the reaction CH3OH* → CH3* + OH* on Ir(111) precovered with 1.9 (MeCp) per nm², 1.61 nm² cell by harmonic transition-state theory on RPBE//rev-vdW-DF2 → log10(k_f/s⁻¹) at 200 °C -11.8, log10(k_f/s⁻¹) at 300 °C -7.7, log10(k_f/s⁻¹) at 400 °C -4.8, 300 °C reverse rate constant per site at unit coverages, log10(k/s⁻¹) -6.3, log10(s_r) at 300 °C, with s_r the reactive sticking coefficient without blocking by the layer -22.9
cyclo[CH(SiI2)CHCHCHCH]* → Cp(ads) + SiI2* on the Co/Si-terminated (110) surface of CoSi2 by harmonic transition-state theory on rev-vdW-DF2 (remark: this method missed its lab check on barriers; further bonds break past the saddle) → log10(k_f/s⁻¹) at 200 °C 5.5, log10(k_f/s⁻¹) at 300 °C 6.8, log10(k_f/s⁻¹) at 400 °C 7.8
the reaction RhO2* → RhO* + O* on Rh(100) by harmonic transition-state theory on RPBE//rev-vdW-DF2 → log10(k_f/s⁻¹) at 200 °C 8.8, log10(k_f/s⁻¹) at 300 °C 9.6, log10(k_f/s⁻¹) at 400 °C 10.2, 300 °C reverse rate constant per site at unit coverages, log10(k/s⁻¹) 9.9
MoSi2(110) surface step SiI2N(CH3)2(a) → SiIN(CH3)2(a) + I(a) (tetragonal phase, Mo/Si-terminated) by harmonic transition-state theory on rev-vdW-DF2 (remark: this method missed its lab check on barriers; an adsorbate has partly split; no saddle was found on the path) → log10(k_f/s⁻¹) at 200 °C 12.5, log10(k_f/s⁻¹) at 300 °C 12.6, log10(k_f/s⁻¹) at 400 °C 12.5, 300 °C reverse rate constant per site at unit coverages, log10(k/s⁻¹) 13.1
dissociation of adsorbed CH3CH2OH into adsorbed CH3CHOH and H on Cl-precovered Mo(110) (8.9 Cl atoms per nm²), slab area 1.12 × 10⁻¹⁴ cm² per cell by harmonic transition-state theory on RPBE//rev-vdW-DF2 (remark: the layer rearranges into a higher form than its reference, and a lower one may exist; only an estimate, as no saddle converged; the reactant is unbound in this method, so this means little) → log10(k_f/s⁻¹) at 200 °C -15.5, log10(k_f/s⁻¹) at 300 °C -11.0, log10(k_f/s⁻¹) at 400 °C -7.9
AlH2(CH3O)* → AlH(CH3O)* + H* on the Al-terminated D0₂₃ ZrAl3(110) surface by harmonic transition-state theory on RPBE//rev-vdW-DF2 → log10(k_f/s⁻¹) at 200 °C 11.1, log10(k_f/s⁻¹) at 300 °C 11.5, log10(k_f/s⁻¹) at 400 °C 11.8, 300 °C reverse rate constant per site at unit coverages, log10(k/s⁻¹) 11.9, log10 of the reactive uptake coefficient per gas-surface collision at T = 300 °C 0.0
formation of AlCl2* and Cl* from AlCl3* on the Al/Ni-terminated NiAl(110) slab with CO preadsorbed at a surface density of 8.5 nm⁻², slab area 0.94 × 10⁻¹⁴ cm² per cell by harmonic transition-state theory on rev-vdW-DF2 (remark: this method missed its lab check on clean surfaces' barriers; the barrier may be too high, as the path starts above the reactants' lowest state; the saddle has no imaginary mode on a rigid slab; may be too fast, as any rise to the separated fragments isn't counted) → log10(k_f/s⁻¹) at 200 °C 7.3, log10(k_f/s⁻¹) at 300 °C 8.2, log10(k_f/s⁻¹) at 400 °C 8.8
reaction N2O* → N2* + O* on Ru(0001) precovered with 1.3 DMBD per nm², 1.59 nm² cell, dmbd: 2,3-dimethylbutadiene by harmonic transition-state theory on RPBE//rev-vdW-DF2 → log10(k_f/s⁻¹) at 200 °C 11.9, log10(k_f/s⁻¹) at 300 °C 12.2, log10(k_f/s⁻¹) at 400 °C 12.4, 300 °C reverse rate constant per site at unit coverages, log10(k/s⁻¹) -15.1, log10(s_r) at 300 °C, with s_r the reactive sticking coefficient without blocking by the layer -2.6